Simulation summary

r2SCAN+rVV10 run on β-Si3N4(0001) surface bearing 6.0 OH and 6.0 NH per nm², with 0.7 HF per nm² adsorbed, lateral cell area of 1.50 nm² (remark: the starting surface has a lower form) finished: surface-modification-induced change in vacuum level relative to the electrostatic potential at the slab center = -0.65 eV
harmonic transition-state theory on r2SCAN+rVV10//rev-vdW-DF2 run on Mo(N(CH3)2)4* -> Mo(CH3NCH2)(N(CH3)2)3* + H* on Mo(321) with 10.8×10¹⁴ NH cm⁻² preadsorbed, simulation cell of 1.67 nm² in the surface plane (remark: the same calculation in rev-vdW-DF2 missed its lab check on clean surfaces' barriers; may be too fast, as any rise to the separated fragments isn't counted) finished: decadic logarithm of the forward rate coefficient in s⁻¹ at 200 °C = 4.1, decadic logarithm of the forward rate coefficient in s⁻¹ at 300 °C = 5.4, decadic logarithm of the forward rate coefficient in s⁻¹ at 400 °C = 6.4, log10 of the unblocked reaction probability per gas-surface encounter at 300 °C (no blocking by the layer) = -5.2
RPBE ΔSCF on r2SCAN+rVV10 geometries run on clean (111) surface of copper, C atom (in C10H10La; bonded to H, 2 C and La; one of 10 alike) of reacted LaCp3 (split into C10H10La (on Cu) and C5H5 (on Cu)), 1.14 nm⁻² coverage (remark: its lab check passed, but had no case like this; other products may be lower; a charge-transfer final state, so the main line may lie higher) finished: E_B(C 1s) (E_F = 0, calibrated to one experimental line) = 284.60 eV
PBEsol on HSE06 geometries run on gallium nitride, Ru_i defect, charge +1, spin 1/2, about Cs symmetry, nucleus: Ga with 4 N at 1.84 to 2.14 Å and 1 Ru at 2.28 Å, 2.28 Å from the atom with the most spin, mean of 2 alike (remark: this charge is never the stable one) finished: ⁶⁹Ga quadrupolar coupling constant C_Q = -68.3 MHz, site spin magnetisation (Voronoi-cell integration) = 0.005 electrons
r2SCAN run on amorphous In-Ga-Zn oxide (In:Ga:Zn = 1:1:2), H atom (neighbours Zn at 1.64 Å (which has 4 O), Zn at 1.79 Å (3 O); nearest O at 2.58 and 2.73 Å) at an O vacancy holding one H (charge -1; as H on metal; the missing O was bonded to 1 In and 3 Zn; nearest metals Zn at 1.7 Å, In at 1.8 Å, Zn at 2.2 Å, Zn at 2.5 Å and Zn at 3.5 Å) (remark: such values missed their lab check, which had only other elements; a learned potential made the glass; it may ionize in a larger cell; metals trap two of the electrons, and in HSE06 such forms are almost never as stable as charge +1) finished: nuclear quadrupole coupling constant C_Q of ²H = 0.069 MHz, quadrupolar asymmetry parameter η_Q = 0.06
RPBE ΔSCF on r2SCAN+rVV10 geometries run on Ir(111) with a quarter monolayer of O adsorbed at fcc hollows in a (2×2) pattern, Sn atom (bonded to 4 Cl, and to Ir of the surface) of intact adsorbed SnCl4, 0.98 nm⁻² coverage (remark: not checked against measurements; at best metastable, as a reacted form is lower) finished: XPS chemical shift of Sn 3d5/2 vs. Sn bonded to 4 Cl in SnCl4(g) (adsorbate-free surface work function added) = -3.50 eV
optB88-vdW on rev-vdW-DF2 geometries run on (0001) face of bare cobalt, ordered monolayer of the carboxylic acid C8H8O2 (R-COOH → RCOO* + ½ H2, R = benzyl), grafting density 3.17 molecules/nm², 1 per simulation cell (remark: this kind of calculation missed its lab check; such changes were mostly too negative; noisy by about 0.05 eV) finished: ΔWF upon coating = -1.12 eV
HSE06 (partly with r2SCAN force constants) + T-matrix and Boltzmann transport run on zinc telluride, H_Te defect, charge state +1, off-site H (interstitial–vacancy-like), free-carrier scattering neglected, defect concentration 1×10²⁰ cm⁻³ (remark: the same calculation in r2SCAN missed its lab check on dopants that give free carriers) finished: lattice thermal conductivity κ_L at 300 K in the mass-only approximation for defect scattering = 14.1 W/m-K
DD-PBE0 run on O vacancy occupied by a single H atom in a-SnO2, site mean (remark: a learned potential made the glass; not checked against measurements) finished: H incorporation energy per atom in the vacancy, referenced to H2 gas, charge 0 when empty and +1 when filled, Fermi level at the CBM (negative is favorable) = -0.29 eV, H incorporation energy per atom in the vacancy, referenced to H2 gas, charge +2 when empty and +1 when filled, Fermi level at the CBM (negative is favorable) = -0.07 eV
LDA run on Li+B co-substituted ZnO in the zinc blende structure (cation site fractions: Li 8.33%, B 8.33%), stress-free, Zn40Li4B4O48 SQS supercell, one configuration (remark: not checked against measurements) finished: lattice constant a = 4.403 Å
LC-ωPBE-D3(BJ)/SMD//B3LYP-D4 run on cleavage of the Ge-H bond of GeH(SiH3)2-H (a cluster model of SiGe) by HF with H3O⁺ in aqueous solution, reactants plus 3 explicit H2O, preformed etchant complex conc. 1 M, direct non-adduct route (remark: this method missed its lab check; ωB97M-V's barriers for Ge and SiGe are far above those from measured etch rates) finished: free energy of activation ΔG_act (25 °C, max. rise from reactants or any prior minimum) = 142.2 kJ/mol, log10 of the reaction rate per bond in 1/s from the Eyring equation at 25 °C with the preassociated etchant complex at 1 M = -12.1
LDA on PBEsol geometries run on nickel monoaluminide [Pm-3m, no. 221], random substitution of aluminum by sulfur, c = 6.1/100 per lattice site, or 12% relative to Al sites only (remark: many defects may have changed form on relaxing; not fully relaxed) finished: N(E_F) = 0.38 states/(eV atom)
ωB97X-D3(BJ) run on the gas-phase ligand exchange Ga(CH3)3 + BBr3 → Ga(CH3)2Br + BBr2CH3 finished: activation entropy ΔS‡ at 298 K and 1 bar for the singlet pathway from isolated reactants = -179.0 J/(mol K), ZPVE term in the enthalpy barrier for the singlet channel with respect to infinitely separated reactants = 5.8 kJ/mol
r2SCAN run on Au atom dissolved interstitially in amorphous SiO2, net charge +3, Fermi energy at midgap, cell average over ground-state sites (remark: not checked against measurements; a learned potential made the glass; charge or spin leaves the guest in some cells; an electronic state is unsure) finished: dissolution energy relative to bulk Au = 11.27 eV, solution energy relative to an isolated Au atom = 7.84 eV
rev-vdW-DF2 run on cyclo[CH2CH2CH2CH2CH2CH2CH2CH2] adsorbed on Al/Cu-terminated η2-CuAl(001) (axes b < c < a) finished: length of the longest C-C bond within the adsorbed species = 1.54 Å
HSE06 run on magnesium oxide, Os_Mg defect, charge +3, spin 3/2, about Oh symmetry, nucleus: O with 6 Mg at 2.08 to 2.14 Å, 3.6 Å from the atom with the most spin, mean of 8 alike finished: ¹⁷O A-tensor eigenvalue of smallest magnitude = -0.17 MHz, principal component of A(¹⁷O) with the second-largest magnitude = -0.17 MHz, oxygen-17 hyperfine interaction tensor eigenvalue farthest from zero = -0.88 MHz, core-polarisation term of the isotropic ¹⁷O HFCC = 0.14 MHz
transition-state theory on HSE06//r2SCAN+rVV10 with r2SCAN+rVV10's prefactor run on single F adatom on monolayer MoSe2 (remark: the same calculation in r2SCAN+rVV10 missed its lab check on barriers) finished: hopping rate per path in the easiest direction at 25 °C = 5900 s⁻¹, hopping rate per path in the easiest direction at 100 °C = 400000 s⁻¹, hopping rate per path in the easiest direction at 250 °C = 4.9e+07 s⁻¹, hopping rate per path in the easiest direction at 400 °C = 7.1e+08 s⁻¹
r2SCAN run on I-doped ZnTe (F-43m, 2.8×10²⁰ cm⁻³, 1.56% of Te sites substituted), periodically arranged neutral impurities, cell dimensions from r2SCAN+rVV10 for the undoped crystal, no spin-orbit interaction (remark: the same calculation in HSE06 missed its lab check) finished: rigid-band blue shift of the absorption edge of the undoped host at the same electron density = 0.534 eV, optical mass m_opt of the unperturbed host bands filled to the same electron concentration = 0.232 m_0, rigid-band unscreened plasma energy of the pristine host at equal electron density = 1.29 eV
r2SCAN+rVV10 + harmonic transition-state theory on rescaled rev-vdW-DF2 geometries and vibrations run on inward diffusion of B at the Ru(10-10) surface, 1.4 B atoms/nm², from its most stable site on the surface to that up to 2.15 Å deep (remark: not checked against measurements) finished: decimal logarithm of the rate constant k in reciprocal seconds at 200 °C = -3.7, decimal logarithm of the rate constant k in reciprocal seconds at 300 °C = -0.8, decimal logarithm of the rate constant k in reciprocal seconds at 400 °C = 1.2
r2SCAN+rVV10//rev-vdW-DF2 run on reaction SiH3N(CH3)2* → N(CH3)2* + SiH3* on Si-terminated tetragonal MoSi2(112) precovered with 4.0 N(CH3)2 per nm², simulation cell of 1.24 nm² in the surface plane (remark: the same calculation in rev-vdW-DF2 missed its lab check on clean surfaces' barriers; the surface itself rearranges; DFT didn't follow the whole path) finished: activation energy (E_a) relative to the adsorbed reactant state = 1.55 eV, energy of the activated complex relative to the reactant in the gas phase = 1.15 eV
LAK on r2SCAN geometries run on a-In–Ga–Zn–O with cation ratio In:Ga:Zn = 3:1:1, O atom (bonded to 3 In and 1 Zn at 1.97 to 2.22 Å), undefected host, quenched structure no. 8 (remark: such values missed their lab check; a learned potential made the glass) finished: C_Q (e²qQ/h) of ¹⁷O = 0.95 MHz
r2SCAN run on RhAl [Pm-3m], Sb on Rh's site finished: partial charge on antimony from Bader analysis = -0.99 e, μ(Sb) = 0 μ_B, defect relaxation volume = 13.5 Å³, nearest Sb–Al separation = 2.72 Å, nearest Sb–Rh separation = 2.98 Å
PBE0-D3(BJ) run on gas-phase reaction Zr(OMe)4(NMe3) → Zr(OMe)4 + NMe3 (remark: not checked against measurements) finished: ΔS_rxn at 298 K and 1 bar = 154 J/(mol K)
r2SCAN run on sinoite (disilicon dinitride oxide), v_O–B_Si complex, lowest formation energy configuration for each q (remark: the supercell may bias an open shell's anisotropy; not checked against measurements) finished: formation energy sensitivity to equibiaxial tensile strain in the (001) plane for the defect with charge 0, ∂E_form/∂ε = 17 meV/%, strain derivative of the defect formation energy under uniaxial tension along [100], charge state 0 = -16 meV/%
HSE06 on r2SCAN geometries run on a-In–Ga–Zn–O with cation ratio In:Ga:Zn = 1:4:1, Ga atom (bonded to 5 O; 3.49 Å from the defect) at interstitial H (charge -1; as a hydroxyl; nearest metals Zn at 2.4 Å, Ga at 2.4 Å, Ga at 2.4 Å, Ga at 2.5 Å and Ga at 2.7 Å) (remark: such values missed their lab check; a learned potential made the glass; metals trap two of the electrons, and in HSE06 such forms are almost never as stable as charge +1; includes a lasting rearrangement of the glass) finished: ⁷¹Ga C_Q = -11.0 MHz
r2SCAN+rVV10 run on hydroxylated cubic bixbyite In2O3(111) with 3.4 bridging OH groups per nm², reaction O-H* + Ta(NMe2)5 → O-Ta(NMe2)4* + HNMe2 (first ligand exchange), 1.78 nm² slab cell (remark: this method missed its lab check on barriers; a barrierless path may exist) finished: activation barrier from the adsorbed state = 0.17 eV, apparent barrier referenced to separated reactants = -1.24 eV
r2SCAN with HSE06 band edges run on luzonite Ga3AlAs4 [P-43m], interstitial Ni, an ordered alloy, in the growth that favours it most, with chemical potentials relative to the elements of -0.35 eV for Ni (remark: a lower state may be missing; not checked against measurements) finished: defect formation energy of the +2 charge state for E_F at the valence band edge = 2.05 eV, defect formation energy of the +1 charge state for E_F at the valence band edge = 1.53 eV, defect formation energy of the 0 charge state for E_F at the valence band edge = 1.90 eV, defect formation energy at mid-gap = 1.90 eV
ωB97M-V/SMD//B3LYP-D4 run on Sn-O bond breaking by HF2⁻(aq) in SnO2 modeled as a SnF3-OSn(OH)3 cluster, explicit solvation by 3 further H2O, 1 mol dm⁻³ etchant, mechanism in which the metal first coordinates the new ligand (remark: this method missed its lab check; includes the metal's uptake of water; the metal may hold too few waters; forms with a further bridge, which can be much lower, were left out) finished: product complex (PC) electronic energy relative to infinitely separated reactants = -296.7 kJ/mol
PBEsol on r2SCAN geometries run on initially bare Ge(100), with buckled dimers (p(2×2)), then modified (added O: 3.1 per nm²), recoil ejection of O from the surface, kick along the outward normal to the O atom, which has 2 O-Ge bonds to the surface and lies 0.13 Å below the highest atom, 1.28 nm² cell at 0 K (remark: the same calculation in r2SCAN missed its lab check on differences between elements' cohesive energies) finished: unrelaxed removal energy of neutral O (all atoms fixed) = 7.24 eV
r2SCAN run on S-doped GaP (F-43m, 7.7×10²⁰ cm⁻³, 3.12% of P sites substituted), neutral dopants arranged periodically, fixed undoped r2SCAN cell, without spin-orbit interaction (remark: not checked against measurements; the sampled k-points may miss some valleys) finished: Fermi energy measured from the bottom of the conduction band = 0.221 eV
r2SCAN run on ruthenium monosilicide [Pm-3m, no. 221], under uniaxial compression along [111], all other stress components relaxed (remark: past the first instability in r2SCAN) finished: interatomic distance of the most elongated Ru-Si neighbor pair at 24% strain in compression = 2.674 Å, interatomic distance of the most elongated Ru-Si neighbor pair at 26% strain in compression = 2.698 Å, interatomic distance of the most elongated Ru-Si neighbor pair at 28% strain in compression = 2.724 Å, interatomic distance of the most elongated Ru-Si neighbor pair at 30% strain in compression = 2.755 Å
r2SCAN on r2SCAN+rVV10 geometries run on hydroxylated monoclinic HfO2(-111), with 2.3 terminal OH and 2.3 bridging OH per nm², surface O atom (bonded to H and 3 Hf; 1.1 Å below the adsorbate-free surface's top heavy atom) beside reacted PCl3 (split into Cl2P (on Hf and O) and Cl (on Hf)), coverage 0.76 per nm² (remark: other products may be lower) finished: Bader charge on O in the ground state = -1.38 e, final-state Bader charge of O, including the core-hole charge = -0.87 e